Relaxed structures from a DFT study of the etch step (*O)3Si(OH) + HF(g) + NH3(g) → (*O)3SiF + H2O(g) + NH3(g) (HF replacing OH, with NH3 as the proton's relay) on amorphous SiO2 with 4.1 OH per nm²

They can include metastable forms and reference structures, such as a clean host or a free molecule. Learned potentials proposed many of the starting structures, and made any amorphous part.

A slab (FH16NO60Si29), relaxed in r2SCAN+rVV10 with the first 34 atoms held:
107
Lattice="12.0481 0 0 -0.1842 12.0409 0 0 0 25" pbc="T T F"
H 6.495 8.504 6
H 1.397 2.37 6.221
H 5.891 4.253 6.189
H 11.44 11.547 6.235
O 0.269 11.591 6.618
O 0.771 2.226 6.933
O 8.161 3.645 7.092
H 10.633 4.226 7.212
Si 6.606 3.958 7.436
Si 6.571 8.685 7.449
Si 0.771 0.764 7.654
O 7.192 10.182 7.744
H 2.94 4.14 7.884
Si 9.444 3.98 8.027
O 5.941 2.668 8.148
O 7.549 7.546 8.092
O 5.076 8.57 8.086
O 2.237 0.405 8.21
O 6.488 5.182 8.481
O 9.145 0.083 8.704
O 11.695 0.874 8.784
O 9.067 5.368 8.81
O 3.884 10.753 8.875
O 9.703 2.679 8.951
Si 7.654 6.183 8.968
Si 7.948 10.878 9.001
Si 3.326 0.06 9.347
Si 10.2 1.178 9.301
Si 4.285 9.267 9.312
O 8.806 9.659 9.647
O 2.968 8.441 9.835
O 6.863 11.426 10.101
O 5.329 9.28 10.562
O 2.308 11.819 10.685
Si 3.023 4.295 9.328
O 3.035 5.892 9.45
O 4.468 1.164 9.662
Si 5.368 2.511 9.668
O 4.388 3.743 9.993
O 1.815 3.591 10.154
O 7.317 6.419 10.535
Si 2.857 7.016 10.564
O 6.525 2.611 10.809
O 10.357 1.104 10.899
Si 9.192 9.473 11.22
O 1.411 6.756 11.254
O 11.731 3.292 11.538
O 10.669 10.007 11.525
O 4.131 7.031 11.581
O 9.034 3.194 11.743
Si 1.294 3.314 11.663
O 8.999 7.957 11.71
Si 7.108 11.493 11.706
Si 10.444 2.382 11.901
Si 4.964 8.403 11.911
O 7.972 0.862 12.04
Si 7.614 2.435 12.002
Si 7.658 7.076 11.968
Si 1.994 0.274 12.137
O 8.163 10.352 12.103
O 1.949 1.917 12.23
O 0.326 11.778 12.385
O 6.404 7.988 12.495
O 1.731 4.563 12.646
Si 1.187 6.117 12.732
O 5.859 11.333 12.723
O 3.968 9.275 12.837
Si 11.396 10.587 12.848
O 7.95 6.037 13.161
O 11.73 6.117 13.326
O 2.76 11.652 13.287
O 10.696 1.861 13.389
O 0.195 9.326 13.405
O 7.129 2.768 13.508
O 1.97 7.189 13.682
O 10.336 11.26 13.895
Si 3.365 10.277 13.954
H 3.273 3.258 14.303
Si 1.158 8.444 14.374
Si 5.955 11.288 14.375
Si 10.33 0.746 14.502
H 8.033 10.466 14.593
Si 8.283 6.414 14.725
O 9.74 7.147 14.749
H 3.094 1.702 14.793
Si 11.225 6.53 14.845
O 6.222 0.75 14.93
O 8.767 1.007 14.86
Si 7.384 1.878 14.878
O 2.279 9.494 14.871
O 7.128 10.279 14.871
O 4.564 10.701 14.931
N 2.992 2.671 15.083
H 7.058 8.27 15.164
H 1.854 2.924 15.366
O 7.145 7.332 15.384
O 0.175 7.698 15.424
F 0.677 3.178 15.62
O 8.42 5.045 15.594
O 11.323 0.907 15.748
H 11.805 4.481 15.735
H 11.805 1.759 15.811
O 11.153 5.227 15.791
H 3.628 2.836 15.858
H 9.344 4.883 15.871
H 7.54 3.712 16.083
O 7.179 2.804 16.162

A slab (FH16NO60Si29), relaxed in r2SCAN+rVV10 with the first 34 atoms held:
107
Lattice="12.0481 0 0 -0.1842 12.0409 0 0 0 25" pbc="T T F"
H 6.495 8.504 6
H 1.397 2.37 6.221
H 5.891 4.253 6.189
H 11.44 11.547 6.235
O 0.269 11.591 6.618
O 0.771 2.226 6.933
O 8.161 3.645 7.092
H 10.633 4.226 7.212
Si 6.606 3.958 7.436
Si 6.571 8.685 7.449
Si 0.771 0.764 7.654
O 7.192 10.182 7.744
H 2.94 4.14 7.884
Si 9.444 3.98 8.027
O 5.941 2.668 8.148
O 7.549 7.546 8.092
O 5.076 8.57 8.086
O 2.237 0.405 8.21
O 6.488 5.182 8.481
O 9.145 0.083 8.704
O 11.695 0.874 8.784
O 9.067 5.368 8.81
O 3.884 10.753 8.875
O 9.703 2.679 8.951
Si 7.654 6.183 8.968
Si 7.948 10.878 9.001
Si 3.326 0.06 9.347
Si 10.2 1.178 9.301
Si 4.285 9.267 9.312
O 8.806 9.659 9.647
O 2.968 8.441 9.835
O 6.863 11.426 10.101
O 5.329 9.28 10.562
O 2.308 11.819 10.685
Si 3.015 4.296 9.332
O 2.997 5.891 9.477
O 4.47 1.167 9.661
Si 5.365 2.517 9.669
O 4.391 3.754 9.985
O 1.817 3.577 10.155
O 7.314 6.413 10.535
Si 2.841 7.025 10.586
O 6.53 2.622 10.812
O 10.357 1.094 10.899
Si 9.201 9.466 11.213
O 1.405 6.79 11.309
O 11.739 3.282 11.547
O 10.694 9.968 11.489
O 4.129 7.038 11.586
Si 1.308 3.308 11.672
O 8.997 7.953 11.705
Si 7.118 11.495 11.703
O 9.056 3.188 11.753
Si 10.464 2.366 11.904
Si 4.962 8.406 11.914
O 7.982 0.865 12.033
Si 7.629 2.439 11.993
Si 7.651 7.081 11.961
Si 2.008 0.276 12.143
O 8.185 10.361 12.101
O 1.946 1.908 12.223
O 0.334 11.769 12.364
O 6.411 8.005 12.486
O 1.713 4.565 12.644
O 5.878 11.355 12.736
Si 1.188 6.109 12.777
Si 11.445 10.542 12.799
O 3.991 9.271 12.866
O 7.926 6.055 13.172
O 0.264 9.295 13.347
O 2.763 11.622 13.27
O 10.723 1.819 13.391
O 11.735 6.101 13.404
O 7.182 2.762 13.521
O 1.983 7.161 13.741
O 10.371 11.183 13.855
Si 3.375 10.286 13.968
Si 1.186 8.444 14.383
Si 5.962 11.305 14.385
Si 10.374 0.657 14.457
H 8.018 10.416 14.484
Si 8.246 6.51 14.715
O 9.71 7.235 14.703
O 8.816 0.919 14.845
Si 7.467 1.843 14.846
Si 11.188 6.602 14.878
O 2.297 9.496 14.894
O 7.14 10.285 14.864
O 4.576 10.724 14.945
O 6.284 0.755 14.978
H 7.033 8.387 15.115
O 7.118 7.451 15.354
O 0.151 7.768 15.435
O 8.371 5.174 15.647
O 11.335 0.763 15.74
H 9.315 5.077 15.918
O 11.004 5.4 15.928
H 11.654 1.668 15.982
H 7.66 3.761 15.954
O 7.503 2.799 16.149
H 11.473 4.532 16.116
F 11.709 3.144 16.619
H 8.872 2.434 17.266
H 10.629 2.728 17.311
H 9.924 1.219 17.698
N 9.743 2.216 17.786
H 9.637 2.464 18.763

A slab (FH16NO60Si29), relaxed in r2SCAN+rVV10 with the first 34 atoms held:
107
Lattice="12.0481 0 0 -0.1842 12.0409 0 0 0 25" pbc="T T F"
H 6.495 8.504 6
H 1.397 2.37 6.221
H 5.891 4.253 6.189
H 11.44 11.547 6.235
O 0.269 11.591 6.618
O 0.771 2.226 6.933
O 8.161 3.645 7.092
H 10.633 4.226 7.212
Si 6.606 3.958 7.436
Si 6.571 8.685 7.449
Si 0.771 0.764 7.654
O 7.192 10.182 7.744
H 2.94 4.14 7.884
Si 9.444 3.98 8.027
O 5.941 2.668 8.148
O 7.549 7.546 8.092
O 5.076 8.57 8.086
O 2.237 0.405 8.21
O 6.488 5.182 8.481
O 9.145 0.083 8.704
O 11.695 0.874 8.784
O 9.067 5.368 8.81
O 3.884 10.753 8.875
O 9.703 2.679 8.951
Si 7.654 6.183 8.968
Si 7.948 10.878 9.001
Si 3.326 0.06 9.347
Si 10.2 1.178 9.301
Si 4.285 9.267 9.312
O 8.806 9.659 9.647
O 2.968 8.441 9.835
O 6.863 11.426 10.101
O 5.329 9.28 10.562
O 2.308 11.819 10.685
Si 3.015 4.297 9.333
O 2.998 5.891 9.476
O 4.471 1.166 9.661
Si 5.366 2.517 9.669
O 4.391 3.754 9.986
O 1.817 3.578 10.156
O 7.314 6.413 10.535
Si 2.841 7.025 10.586
O 6.529 2.622 10.814
O 10.356 1.093 10.899
Si 9.2 9.465 11.212
O 1.406 6.79 11.308
O 11.738 3.28 11.546
O 10.694 9.968 11.488
O 4.129 7.038 11.586
Si 1.306 3.308 11.673
O 8.996 7.953 11.705
Si 7.117 11.495 11.703
O 9.056 3.187 11.756
Si 10.464 2.364 11.905
Si 4.961 8.407 11.915
O 7.983 0.864 12.033
Si 7.629 2.438 11.994
Si 7.65 7.081 11.961
Si 2.008 0.277 12.142
O 8.183 10.36 12.102
O 1.945 1.908 12.223
O 0.334 11.769 12.362
O 6.41 8.005 12.486
O 1.708 4.565 12.646
O 5.876 11.358 12.734
Si 1.186 6.11 12.776
Si 11.447 10.541 12.797
O 3.991 9.272 12.866
O 7.925 6.055 13.173
O 0.268 9.295 13.342
O 2.761 11.622 13.27
O 10.724 1.816 13.391
O 11.731 6.109 13.398
O 7.182 2.757 13.523
O 1.981 7.159 13.742
O 10.374 11.179 13.855
Si 3.374 10.286 13.968
Si 1.186 8.444 14.382
H 8.005 10.383 14.445
Si 5.962 11.302 14.383
Si 10.377 0.653 14.457
Si 8.243 6.51 14.716
O 9.706 7.238 14.704
O 8.819 0.913 14.842
Si 7.472 1.837 14.848
Si 11.185 6.606 14.874
O 2.298 9.494 14.894
O 7.136 10.274 14.851
O 4.574 10.725 14.945
O 6.288 0.749 14.982
H 7.022 8.382 15.117
O 7.112 7.447 15.355
O 0.148 7.771 15.432
O 8.372 5.174 15.648
O 11.338 0.764 15.74
H 9.319 5.076 15.911
O 11.005 5.399 15.919
H 11.677 1.668 15.961
H 7.664 3.758 15.953
H 11.491 4.535 16.09
O 7.517 2.795 16.15
F 11.763 3.153 16.568
H 8.916 2.469 17.244
H 10.674 2.768 17.274
H 9.974 1.282 17.735
N 9.79 2.281 17.771
H 9.684 2.579 18.734
